1. SiI3_ads on copper (111): r2SCAN+rVV10//rev-vdW-DF2 (remark: the same calculation in rev-vdW-DF2 missed its lab check; some starts fell apart, so it may be short-lived) E_f [HI(g)/SiH4(g)/H2(g) reference] -4.09 eV
2. Cl_O in low-density a-InGaZnO4 (5.24 g/cm³), at an O site originally bonded to Ga at 1.82 Å, In at 2.15 Å, In at 2.19 Å, Fermi level at the conduction band minimum, against ½Cl2 and ½O2: r2SCAN (remark: a learned potential made the glass; not checked against measurements; one site in one model) E_form, charge state +1 1.09 eV
3. Cl on O's site in amorphous In-Ga-Zn oxide (In:Ga:Zn = 2:3:1), mean over sites, Fermi level at the conduction band minimum, against ½Cl2 and ½O2: r2SCAN (remark: a learned potential made the glass; not checked against measurements; some of its traps are shallow in r2SCAN, and may ionise in a larger cell) E_form, charge state -1 3.26 eV
4. O adatom on Ir(111) already carrying 2.9 CH2CHCH2 species/nm², 1.03 nm² cell: RPBE//rev-vdW-DF2 (remark: the same calculation in rev-vdW-DF2 missed its lab check on clean surfaces) formation energy with H2O(g) and H2(g) as reference states 0.87 eV, coverage-induced change in adsorption energy from the clean surface (positive if weaker) 0.03 eV
5. Mo(C6H6)_ads on molybdenum (110): RPBE//rev-vdW-DF2 (remark: the same calculation in rev-vdW-DF2 missed its lab check) E_f [reference phases: Mo(s), CH4(g), H2(g)] 7.16 eV
6. one F atom replacing one O atom in amorphous In-Ga-Zn oxide (In:Ga:Zn atomic ratio 2:2:1), at an O site originally bonded to Ga at 1.88 Å, Ga at 1.93 Å, In at 2.13 Å, Fermi level at the conduction band minimum, against ½F2 and ½O2: r2SCAN (remark: a learned potential made the glass; not checked against measurements; one site in one model; in a larger cell the conduction band may take its electrons) E_form, charge state -1 0.93 eV
7. RuCl_ads on ruthenium (0001): RPBE//rev-vdW-DF2 (remark: the same calculation in rev-vdW-DF2 missed its lab check) E_f [reference phases: Ru(s), HCl(g), H2(g)] -0.17 eV
8. SiH3_ads on cobalt (0001): RPBE//rev-vdW-DF2 (remark: the same calculation in rev-vdW-DF2 missed its lab check) formation energy with SiH4(g) and H2(g) as reference states -0.93 eV